Computed values

atomic H adsorbed on Al-terminated γ-TiAl(110) precovered with 15.3 Al per nm² (1.37 nm² surface supercell) was studied in rev-vdW-DF2 (remark: this method missed its lab check on clean surfaces), where its formation energy (against H2(g)) equals -0.36 eV and its change in adsorption energy from the clean surface (positive if weaker) equals 0.21 eV.
A Zn atom (bonded to 3 O; 2.57 Å from the defect) at interstitial H (charge -1; as a hydroxyl; nearest metals Zn at 2.5 Å, Zn at 2.5 Å, Zn at 2.5 Å, Zn at 2.6 Å and Zn at 3.1 Å) in amorphous InZnO_x (In/Zn = 1/5) was studied in LAK on r2SCAN geometries (remark: such values missed their lab check; a learned potential made the glass; it may ionize in a larger cell; metals trap two of the electrons, and in HSE06 such forms are almost never as stable as charge +1), where its quadrupole coupling C_Q of ⁶⁷Zn equals 11.4 MHz.
The square-microfaceted, densely packed step (type A) on the (111) surface, terminated by Ti atoms, of N1 Ti1 (space group Fm-3m) (unreconstructed, one layer high, from the vicinal (335) surface with terraces 9.5 Å wide, second lowest-energy edge termination in PBEsol at midway chemical potentials, whose least coordinated atom is Ti with 3 neighbours, with 0.33 more N atoms per period than the crystal and its terraces would have, for the N atom with 5 neighbours within 2.53 Å) was studied in DFT-PBEsol, where its outward displacement from the bulk site (normal to the vicinal surface) equals 0.07 Å and its mean change in its bond lengths from the bulk equals -1.5 %.
The Cu_i–La_Hf complex in monoclinic HfO2 (net charge +2 e) was studied in DFT-r2SCAN, where its Bader charge of O (one atom 0.9 Å from the defect's centre) equals -1.15 e, its Bader charge of O (one atom 2.1 Å from the defect's centre) equals -1.17 e, its Bader charge of O (mean over 2 atoms 2.3 Å from the defect's centre) equals -1.31 e, its Bader charge of Hf (one atom 2.4 Å from the defect's centre) equals 2.60 e, its Bader charge of O (one atom 2.6 Å from the defect's centre) equals -1.35 e and its Bader charge of Hf (one atom 2.7 Å from the defect's centre) equals 2.66 e.
An O atom (neighbours Ga at 2.02 Å (which has 4 O), In at 2.17 Å (6 O), In at 2.23 Å (6 O), In at 2.23 Å (5 O); 2.44 Å from the defect) at an O vacancy holding one H (charge +1; as H on metal; the missing O was bonded to 2 In and 1 Ga; nearest metals Ga at 1.8 Å, In at 2.2 Å, In at 2.3 Å, In at 3.6 Å and Ga at 3.7 Å) in non-crystalline In–Ga–Zn oxide with [In]:[Ga]:[Zn] = 3:2:1 was studied in r2SCAN ΔSCF (remark: not checked against measurements; a learned potential made the glass; without the cell's charged background, about 0.2 eV higher per unit of positive charge), where its core-level O 1s binding-energy shift (relative to its element's mean in the defect-free film) equals -0.39 eV.
Within r2SCAN ΔSCF on HSE06 geometries, an N atom (bonded to 2 Si at 1.67 to 1.73 Å and 1 Al at 1.85 Å; bonded to the added Al; 2.9 Å into the amorphous Si3N4 from the interface) at a Si dangling bond (backed by three N) with Al in place of the Si (charge -3; spin moment 1 μB; 2.1 Å into the amorphous Si3N4 from the interface) in a stack of SiO2 with an underlying Si3N4 layer (remark: atoms' shifts narrowly missed their lab check; one small model of the interface; the mean of any spin-split line) is found to have a core-level N 1s binding-energy shift (relative to the mean line inside the amorphous Si3N4 without the defect) of -2.82 eV.
Within DD-r2SCAN, Mg on Hf's site next to Ta on Hf's site in HfZrO4 (space group Pc) (an ordered alloy, in its lowest form at each charge) (remark: the supercell may bias an open shell's anisotropy; not checked against measurements) is found to have a slope of the formation energy with tensile biaxial strain in the (001) plane (charge 0) of 81 meV/% and a slope of the formation energy with tensile strain under uniaxial stress along [100] (charge 0) of 15 meV/%.
Vacancy-assisted iron migration in Ta (space group Im-3m) (on the Ta sublattice, in a pair with one Ta vacancy) was studied in PBEsol on r2SCAN geometries (remark: not checked against measurements), where its migration barrier (in all three dimensions) equals 1.64 eV, its top of the highest hop in which the guest moves (above the lowest guest-vacancy pair) equals 1.64 eV and its solute-vacancy binding energy (positive if they attract) equals 0.37 eV.
The reaction Sc* + F* + NH3(g) → Sc(NH2)* + HF(g) at a top Sc atom (originally bonded to 5 F) on (100) ScF3 at the fivefold site (surface unit cell of 1.62 nm²) was studied in RPBE//r2SCAN+rVV10 (remark: not checked against measurements; includes a rearrangement of the surface), where its reaction energy of the ligand's uptake equals 1.21 eV.
Within DFT-PBEsol, (Y, V) co-doped rutile TiO2 with 1 Y and 1 V on Ti sites in 16 formula units (most stable configuration found, fully relaxed cell, monoclinic Cm, parent rutile axes with a ≤ b, monodomain, constant strain, T = 0 K) (remark: the same calculation in r2SCAN+rVV10 missed its lab check; the rutile cell can't hold a distortion that may lower it; the cell is polar, so this may be a frozen ferroelectric's response; its symmetry isn't settled; undoped rutile TiO2 comes out much too soft) is found to have a lowest principal static permittivity of 75.6, a lower bound on the middle principal static permittivity of 230 and a highest principal static permittivity of 304.
an O vacancy with added S near the interface of amorphous HfO2 on amorphous In2O3 (5.4 Å into the amorphous HfO2 from interface 1) was studied in HISS (remark: one site in one model; a metastable level in HSE06; the defect moves or rebonds away from this site; a nearby site is lower; a lower state of another sort isn't counted; includes a wider rearrangement of the stack; an unsure charge correction; its depth differs with its charge; the same calculation in HSE06 missed its lab check), where its transition level above valence band of amorphous In2O3 (+5/+4) equals 1.46 eV.
the aqueous cleavage of the Si-Si bond of SiF3-Si(OH)3 (a cluster model of silicon) by water (3 further explicit waters, in pure water, associative path) was studied in ωB97M-V/C-PCM//B3LYP-D4 (remark: this method missed its lab check), where its Gibbs energy barrier at 25 °C (largest rise from the reactants or any minimum reached first) equals 92.5 kJ/mol and its log10 of the Eyring rate per bond in s⁻¹ (25 °C, in pure water) equals -3.4.